{"formula": "Ba₂BiTaO₆ (barium bismuth tantalum oxide)", "sg": "Pmm2", "case": "-2% uniaxial strain along [010]", "xc": "PBEsol", "remark": "doubtful: the result may have an error that comes from the set-up or the analysis", "average electron effective mass [m₀]": 1.26}
{"formula": "Cs₄RbAuO₂S", "sg": "P4/mmm", "xc": "HSE06", "average electron effective mass [m₀]": 0.89}
{"formula": "ScF₃ (scandium fluoride)", "sg": "P6₃/mmc", "case": "on the lattice of YF3", "xc": "r2SCAN", "remark": "doubtful", "average electron effective mass [m₀]": 4.42}
{"formula": "Sc₂CuAgO₄ (scandium copper silver oxide)", "sg": "P6̄m2", "xc": "PBEsol", "average electron effective mass [m₀]": 0.77}